hybrid DFT (HSE06) predicts that trigonal HfPd2S6 (P-3m1, #164) has a calculated Eg^dir of 1.48 eV.
r2SCAN+U predicts that orthorhombic TiPtO4 (Cmmm, #65) (temperature: 300) has a largest eigenvalue of κ_lat (r2SCAN+U, phonon BTE, T = 300 K) of 48.46 W/mK, a r2SCAN+U BTE mean phonon thermal conductivity at 300 K neglecting phonon-isotope scattering of 28.93 W/mK, a r2SCAN+U BTE 4ph share of heat-carrying phonon scattering at T = 300 K of 6.3 %, a mean free path at which the normalized cumulative κph reaches 0.5 at 300 K in r²SCAN+U BTE calculations of 55.4 nm, a lattice thermal conductivity along the a axis at 300 K from the Boltzmann transport equation with r2SCAN+U of 18.57 W/mK and a r2SCAN+U phonon thermal conductivity in the b direction at 300 K from the Boltzmann transport equation of 19.09 W/mK.
G0W0 from r2SCAN gives tetragonal Ta2Ca3Si (P4/nmm, #129) (start: r²SCAN) an inelastic lifetime τ of 2 eV electrons in the G0W0 approximation of 3.9 fs, a hot-electron inelastic mean free path at 2 eV calculated with G0W0 of 0.9 nm, a quasihole lifetime at 2 eV from one-shot GW of 3.0 fs, an inelastic scattering length of holes at 2 eV in the G0W0 approximation of 1.1 nm and a hot-electron inelastic mean free path at 5 eV calculated with G0W0 of 0.2 nm.
hybrid DFT (HSE06) gives rhombohedral Be2Mg3O2N2 (R-3m, #166) an optical dielectric constant of 3.61, a lowest zone-center optical phonon frequency of 197 1/cm and a highest Γ-point phonon frequency including LO–TO splitting of 997 1/cm.